Task: estimate the r2SCAN+rVV10 result for a freestanding (100)-oriented antipolar Pbca HfO2 thin film with a thickness of 6 cation layers (Miller indices referred to a 10.0 × 5.2 × 5.0 Å cell, clean surface) (remark: not checked against measurements).
Answer: mean cation Bader charge in cation layer 1 (counted from the surface, mean of both faces) 2.57 e, mean cation Bader charge in cation layer 2 (counted from the surface, mean of both faces) 2.65 e and mean cation Bader charge in cation layer 3 (counted from the surface, mean of both faces) 2.66 e

Task: estimate the r2SCAN+rVV10 result for a free-standing (001) slab of polar orthorhombic (Pca21) Hf0.5Zr0.5O2 with 6 cation layers (polar axis c, Hf and Zr in alternate planes, at -3% biaxial strain, bare, faces named by its polarization as cut) (remark: not checked against measurements; the film left that phase as it relaxed, and what it became depends on the search).
Answer: mean cation Bader charge in cation layer 1 (counted from the polarization's positive face) 2.59 e, mean cation Bader charge in cation layer 2 (counted from the polarization's positive face) 2.66 e, mean cation Bader charge in cation layer 3 (counted from the polarization's positive face) 2.66 e, mean cation Bader charge in cation layer 4 (counted from the polarization's positive face) 2.66 e, mean cation Bader charge in cation layer 5 (counted from the polarization's positive face) 2.66 e and mean cation Bader charge in cation layer 6 (counted from the polarization's positive face) 2.59 e

Task: estimate the r2SCAN+rVV10 result for a free-standing (010) film of 5 cation layers cut from monoclinic (P21/c) ZrO2 (bare) (remark: not checked against measurements; it may have no barrier to the lower form; only metastable).
Answer: mean cation Bader charge in cation layer 1 (counted from the face with the higher vacuum level) 2.62 e, mean cation Bader charge in cation layer 2 (counted from the face with the higher vacuum level) 2.66 e, mean cation Bader charge in cation layer 3 (counted from the face with the higher vacuum level) 2.67 e, mean cation Bader charge in cation layer 4 (counted from the face with the higher vacuum level) 2.67 e and mean cation Bader charge in cation layer 5 (counted from the face with the higher vacuum level) 2.58 e